DFT results

Task: estimate the MACE-MPA-0 (machine-learned potential) result for Mg<sub>3</sub>Sb<sub>2</sub>As<sub>2</sub>P<sub>2</sub> [Cmm2] (uniaxial strain ε = +0.5% along [010]).
Answer: energy relative to the unstrained cell 0.068 meV/atom and uniaxial stress, positive in tension 0.162 GPa

Q: What does DFT-PBEsol give for Pb<sub>2</sub>TeS [R-3m] (uniaxial strain ε = +1% along [11-20])?
A: The energy relative to the unstrained cell is 0.456 meV/atom and the uniaxial stress, positive in tension is 0.539 GPa.

Q: What does HSE06@PBE give for Ge<sub>2</sub>OF<sub>2</sub> [C2/m] (under biaxial strain of -1.5% in the (001) plane)?
A: The theoretical band gap is 3.96 eV.

Q: What does DFT-PBE give for Al<sub>2</sub>GaInSe<sub>6</sub> [R3]?
A: The theoretical smallest direct gap is 0.403 eV.

Q: What does DFT-PBEsol give for Al1 Ga2 In1 Sb4 [P3m1, No. 156] (remark: doubtful)?
A: The elastic constant C44 is 21.10 GPa, the Poisson's ratio (Hill average) is 0.311, the Vickers hardness (empirical estimate) is 3.185 GPa, the longitudinal speed of sound in a polycrystal is 3.822 km/s, the transverse speed of sound in a polycrystal is 2.001 km/s and the elastic Debye temperature is 213.8 K.

Q: What does DFT-PBEsol give for a sheet of TaSnSe4?
A: The density of states within about 0.2 eV of the Fermi level is 0.507 states/eV per atom.

Task: estimate the PBE+D3(BJ) result for MoWO<sub>4</sub> [P-6m2].
Answer: volume 11.5 Å³/atom

Q: What does DFT (LDA) give for CdI2-type HfS<sub>2</sub> (under biaxial strain of -1.5% in the (0001) plane)?
A: The theoretical band gap is 0.56 eV.
Measurements on unstrained HfS2 (P-3m1) find a band gap of 1.9 eV.

Q: What does HSE06@PBE give for a sheet of SnGeSeTe (+0.8% uniaxial strain along a shortest lattice vector) (remark: doubtful)?
A: The electron affinity is 3.14 eV.

Q: What does DFT-PBE give for BiKO<sub>2</sub> [R-3m]?
A: The hole mass (harmonic mean over directions) is 2.540 m_e, the shear modulus (Hill average) is 37.17 GPa, the Young's modulus (Hill average) is 94.18 GPa, the elastic constant C11 is 135.2 GPa and the elastic constant C12 is 45.20 GPa.

Task: estimate the DFT (LDA) result for NbTaSe<sub>5</sub> [Amm2].
Answer: density of states within about 0.2 eV of the Fermi level 0.618 states/eV per atom

Q: What does DFT-PBEsol give for NiPdCoFe [Pmmm]?
A: The density of states within about 0.2 eV of the Fermi level is 0.726 states/eV per atom, the spin polarisation near the Fermi level is -61.09 % and the largest spin moment on one atom is 2.848 μB.

Q: What does DFT-PBEsol give for TiSnPb<sub>2</sub>O<sub>6</sub> [Pmm2] (under +2.25% shear between [100] and [001]) (remark: doubtful)?
A: The hole mass (harmonic mean over directions) is 0.579 m_e.

Q: What does DFT-PBEsol give for Hg2SeTe [P3m1]?
A: The density is 7.923 g/cm³, the mean distance to the nearest neighbour is 2.701 Å, the lattice constant a is 4.477 Å, the lattice constant c is 7.337 Å and the mean distance from the Hg site to its 4 nearest neighbours is 2.747 Å.

Q: What does Stillinger-Weber (force field) give for Zn<sub>2</sub>Cd<sub>2</sub>S<sub>3</sub>Se [P3m1] (under biaxial strain of +1% in the (0001) plane)?
A: The volume is 23.1 Å³/atom.

Task: estimate the DFT-PBE result for Li<sub>2</sub>F [P-3m1].
Answer: density 1.496 g/cm³, mean distance to the nearest neighbour 2.039 Å, lattice constant a 2.887 Å, lattice constant c 5.055 Å and mean distance from the Li site to its 3 nearest neighbours 2.039 Å

Q: What does DFT-PBEsol give for MoW<sub>2</sub>O<sub>9</sub> [Cmmm] (under biaxial strain of +0.8% in the (001) plane)?
A: The lattice constant a is 7.466 Å, the lattice constant b is 12.90 Å, the lattice constant c is 3.799 Å, the density is 5.515 g/cm³, the mean distance to the nearest neighbour is 1.906 Å and the shortest distance from Mo to its first shell of neighbours is 1.900 Å.

Q: What does DFT-PBEsol give for RuFeS4 [P2/m] (+1% biaxial strain in the (010) plane) (remark: doubtful)?
A: The mean electronic relative permittivity is 19.90 and the long-wavelength refractive index (mean over directions) is 4.461.

Task: estimate the GLLB-SC result for AlIn<sub>2</sub>P<sub>2</sub>As [Imm2] (uniaxial strain ε = -3% along [010]).
Answer: mean electron effective mass 0.11 m_e

Task: estimate the LAK result for SnMgO<sub>2</sub> [P2<sub>1</sub>/m] (+1% uniaxial deformation along [010], cell otherwise fixed).
Answer: hole mass (harmonic mean over directions) 1.495 m_e

Q: What does DFT-PBE give for Ni<sub>4</sub>PtCoFe<sub>4</sub> [Pm] (under biaxial strain of +1.5% in the (001) plane)?
A: The density of states within about 0.2 eV of the Fermi level is 0.837 states/eV per atom, the spin polarisation near the Fermi level is -58.10 %, the largest spin moment on one atom is 2.841 μB, the energy relative to the unstrained cell is 6.171 meV/atom and the mean in-plane stress, positive in tension is 5.395 GPa.

Q: What does WC give for MoSnN2 [R-3m] (at 7.5 GPa)?
A: The density of states within about 0.2 eV of the Fermi level is 0.631 states/eV per atom and the mean Fermi velocity is 4.106 10⁵ m/s.

Task: estimate the PBE+U result for Mn<sub>3</sub>Cr<sub>2</sub>InO<sub>9</sub> [P6<sub>3</sub>cm].
Answer: volume 11.3 Å³/atom

Task: estimate the vdW-DF result for Sn<sub>4</sub>ZrS<sub>10</sub> [P-3m1] (under biaxial strain of +1.6% in the (0001) plane).
Answer: volume 26.0 Å³/atom

Task: estimate the PET-MAD-S 1.6 (machine-learned potential) result for B2NP [R3m] (+1.6% biaxial strain in the (11-20) plane, other dimensions held).
Answer: lowest optical phonon at the zone centre (negative if imaginary) 312.0 cm⁻¹

Task: estimate the DFT-r2SCAN result for Ga<sub>3</sub>InSb<sub>4</sub> [Amm2].
Answer: shear modulus (Hill average) 29.55 GPa, Young's modulus (Hill average) 73.92 GPa, Poisson's ratio (Hill average) 0.251, Vickers hardness (empirical estimate) 4.462 GPa, longitudinal speed of sound in a polycrystal 4.007 km/s and transverse speed of sound in a polycrystal 2.311 km/s

Task: estimate the rSCAN result for a sheet of HfSSe (remark: doubtful).
Answer: electron affinity 5.06 eV

Q: What does DFT-PBE give for rhombohedral AlBiO<sub>3</sub> (under +3.6% shear between [0001] and [1-100])?
A: The mean distance to the nearest neighbour is 1.975 Å, the shortest distance from O to its first shell of neighbours is 1.888 Å and the longest distance from O to its first shell of neighbours is 2.058 Å.

Task: estimate the DFT-PBE result for Pb<sub>2</sub>Ir<sub>3</sub>Se<sub>2</sub> [R-3m].
Answer: formation energy 0.05 eV/atom

Task: estimate the DFT-r2SCAN result for In<sub>5</sub>PAs<sub>4</sub> [Cm].
Answer: formation energy -0.39 eV/atom

Q: What does rev-vdW-DF2 give for ZnSnSe<sub>2</sub> [P-6m2]?
A: The theoretical band gap is 0.45 eV.

Q: What does GFN1-xTB (tight binding) give for In<sub>5</sub>NAs<sub>4</sub> [I-4m2]?
A: The volume is 25.1 Å³/atom.